With r2SCAN+U+rVV10, we obtain for TlWH2Cl8 [#2] an effective density of valence states at 300 K of 8.9e+19 per cm³, a distance to the next valence band of its spin of 0.89 eV and a distance to the valence top of the other spin of 0.97 eV.

With r²SCAN, we obtain for TiBi2 [#70] a mean Bader basin volume (Ti) of 13.1 Å³ and a mean Bader basin volume (Bi) of 29.9 Å³.